DFT results

Crystal  Space group  Method  Remark  Result  measured
Hf3GeO8  No. 12  DFT-r2SCAN  -  theoretical density 8.694 g/cm3; mean NN distance 1.975 angstrom; lattice parameter along the a axis 9.393 angstrom; b-axis length 6.298 angstrom; unit-cell edge length c 4.753 angstrom; interaxial angle β in the conventional cell 90.19 degrees  -
Zr2PdN  No. 194  DFT-r2SCAN  -  theoretical density 7.992 g/cm3; mean NN distance 2.421 angstrom; lattice parameter along the a axis 3.238 angstrom; unit-cell edge length c 13.86 angstrom; Zr-site bond length averaged over the 3 nearest neighbours 2.273 angstrom  -
Sr2CaCo3Si6  No. 12  DFT-PBEsol  -  theoretical density 4.390 g/cm3; mean NN distance 2.500 angstrom; lattice parameter along the a axis 6.700 angstrom; b-axis length 11.60 angstrom; unit-cell edge length c 5.894 angstrom; interaxial angle β in the conventional cell 112.2 degrees  -
Sr2MnO2F2  No. 139  DFT-r2SCAN  not the ground state  theoretical density 4.924 g/cm3; mean NN distance 2.243 angstrom; lattice parameter along the a axis 3.913 angstrom; unit-cell edge length c 13.22 angstrom; Mn-site bond length averaged over the 4 nearest neighbours 1.956 angstrom  -
YPdGa6  No. 123  DFT-PBEsol  -  theoretical density 7.058 g/cm3; mean NN distance 2.581 angstrom; lattice parameter along the a axis 4.274 angstrom; unit-cell edge length c 7.903 angstrom; Y-site bond length averaged over the 16 nearest neighbours 3.296 angstrom  -
Sr2HfZrO6  No. 6  DFT-r2SCAN  -  theoretical density 4.841 g/cm3; mean NN distance 2.057 angstrom; lattice parameter along the a axis 6.010 angstrom; b-axis length 3.902 angstrom; unit-cell edge length c 8.451 angstrom; interaxial angle β in the conventional cell 110.5 degrees  -
Heusler MnNi2Sb  Fm-3m  DFT-r2SCAN  -  theoretical density 8.917 g/cm3; mean NN distance 2.610 angstrom; lattice parameter along the a axis 6.028 angstrom; Mn-site bond length averaged over the 8 nearest neighbours 2.610 angstrom  a = 6.004 Å (L21, 298 K)
Zn5SSe4  No. 82  DFT-r2SCAN  -  theoretical density 5.080 g/cm3; mean NN distance 2.396 angstrom; lattice parameter along the a axis 8.868 angstrom; unit-cell edge length c 5.609 angstrom; Zn-site bond length averaged over the 4 nearest neighbours 2.430 angstrom  -